Calculated properties

tetragonal PbPd5Co2SeS (I4mm), double counting: fixed, bands: pbesol, kelvin: 600
functional: PBEsol+DMFT at 600 K with a fixed double counting, paramagnetic
DMFT-calculated electronic gap of the paramagnet: 0.0 eV
DMFT mass renormalization: 1.68
linear specific-heat coefficient γ (DMFT, per f.u.): 37.1 mJ/(mol K²)
maximum single-axis long-lived local moment of the paramagnetic phase from DMFT: 0.57 μ_B
largest instantaneous local magnetic moment along one axis from DMFT: 1.54 μ_B

TaAs (I41md)
functional: the RPA on formation and cohesion (on r2SCAN's orbitals)
remark: from grey As
compound formation energy from RPA total energies: -0.64 eV per atom

stannite SnCdCu2S4 (I-42m)
functional: r2SCAN+rVV10
shear modulus G: 25 GPa
Young modulus: 67 GPa

hexagonal Sn3CoSc5 (P63/mcm)
functional: r²SCAN
magnetic moment per atom: 0.08 μB/atom

trigonal AlScCu2O4 (P3)
functional: r²SCAN
formation energy from the elements: -2.38 eV per atom

rhombohedral Cr2O3 (R32)
functional: HSE
magnetic moment per atom: 0.00 μB/atom

cubic Fe4VTa (F-43m), double counting: fixed, bands: r2scan, kelvin: 600
functional: r2SCAN+DMFT at 600 K with a fixed double counting, paramagnetic
DMFT-calculated electronic gap of the paramagnet: 0.0 eV
maximum single-axis long-lived local moment of the paramagnetic phase from DMFT: 0.66 μ_B
largest instantaneous local magnetic moment along one axis from DMFT: 1.97 μ_B

rhombohedral NiTe3 (R-3)
functional: r2SCAN+rVV10
volume: 24.5 A^3/atom

Ga2HfO5 (Pbam)
functional: r²SCAN
magnetic moment per atom: 0.00 μB/atom

V6InSn (P4/mmm)
functional: r²SCAN
magnetic moment per atom: 0.00 μB/atom

chlormanganokalite (MnK4Cl6)
functional: r2SCAN+U+rVV10
crystallographic density D_x: 2.35 g/cm³
signed distance to the hull of all other phases (positive above): -8 meV atom⁻¹
observed: density = 2.31 g/cm³ (chloromanganokalite, single crystal, natural mineral, specific gravity)

rhombohedral SnPbTe2 (R-3m), (10-11) surface
functional: r2SCAN+rVV10
specific surface energy: 0.40 J m⁻²